Calculated properties

At the HSE06 on r2SCAN geometries level, an O atom (bonded to 2 Ga and 2 Zn; 2.41 Å from the defect) at interstitial H (charge -1; as H on metal; nearest metals Ga at 1.6 Å, Zn at 2.0 Å, Zn at 2.4 Å, Ga at 3.1 Å and Zn at 3.1 Å) in melt-quenched amorphous InGaZnO₄ (quench rate 3 K/ps) (remark: such values missed their lab check; a learned potential made the glass; usually not the lowest form at this charge) shows a ¹⁷O NMR quadrupolar coupling parameter C_Q of 5.15 MHz.